formula & space group & system & lab value & theory & remark & result \\
\hline
LiAg$_3$HfTe$_4$ & P$\bar{4}$3m & - & - & r2SCAN & - & c$_{44}$ 10.99 GPa; Poisson's ratio (Voigt–Reuss–Hill average) 0.322; polycrystalline longitudinal sound velocity 2.689 km/s; S-wave velocity of the polycrystalline material 1.377 km/s; Debye temperature (elastic) 147.1 K \\
Ni$_2$Cu$_4$Al & R3m & -1.6% (0001) biaxial strain & - & PET-OMat-S (machine-learned potential) & - & strain-induced change in total energy 5.490 meV/atom; average of the two in-plane principal stresses (tension taken as positive) -4.825 GPa \\
Ge$_2$BiNbO$_6$ & R3 & - & - & r²SCAN+rVV10 & - & crystal density 5.729 g/cc; average nearest-neighbor distance 2.001 Å; lattice parameter a 5.406 Å; c 18.66 Å; average Ge-site bond length (3 nearest neighbors) 1.962 Å \\
Co3Ga2Zn2 & R-3m & - & - & PBEsol & doubtful: the average over energy may be far from the value at the Fermi level itself, and can even change the other way & average DOS within approximately ±0.2 eV of the Fermi level 0.798 states/eV per atom \\
PbNiO$_3$ & Pm$\bar{3}$m & - & - & r²SCAN+rVV10 & doubtful: it includes the strain energy of another functional's geometry & E$_{form}$ -0.98 eV per atom \\
LuSbO$_4$ & I4$_1$/a & - & - & BEEF-vdW & - & theoretical electronic band gap 2.21 eV \\
YbYO$_4$ & Cm & - & - & PBEsol & doubtful & CBM effective mass 1.12 m₀ \\
La$_4$ZnAg$_2$Ga & R$\bar{3}$m & R$\bar{3}$m site ordering, fraction of unlike pairs = 50% & - & BEEF-vdW & doubtful: it includes the strain energy of another functional's geometry & ΔE relative to the R$\bar{3}$m ordered structure (100% unlike pairs) -9.548 meV/atom \\
Ca2Ir3Sn & R-3m & - & - & MACE-MPA-0 (machine-learned potential) & - & atomic volume 19.4 Å3/atom \\
Ta$_5$WMo$_4$ & P4/mmm & - & - & HISS & - & average DOS within approximately ±0.2 eV of the Fermi level 0.658 states/eV per atom \\
PbSn$_5$S$_6$ & C2/m & - & - & optB88-vdW & doubtful: it includes the strain energy of another functional's geometry & E$_{form}$ -0.62 eV per atom \\
BaY$_2$Hg$_4$ & Immm & - & - & SevenNet-l3i5 (machine-learned potential) & without LO-TO splitting & highest Γ-point phonon frequency 117 cm^-1 \\
Lu$_2$Cu$_2$S$_5$ & P4$_2$/m & fixed La$_2$Cu$_2$S$_5$ cell & - & HSEsol & - & theoretical electronic band gap 0.00 eV \\
SrY$_2$S$_4$ & P2/m & - & SrY2S4 (orthorhombic, Pnma): band gap 3.1 eV & HSE12s & - & theoretical electronic band gap 2.56 eV \\
CuCdAlSe3 & Cm & - & - & HSE06 & - & theoretical electronic band gap 1.38 eV \\
BaCu$_2$SnGe & I4mm & +2.4% (001) biaxial strain & - & MACE-MPA-0 (machine-learned potential) & - & atomic volume 23.0 Å3/atom \\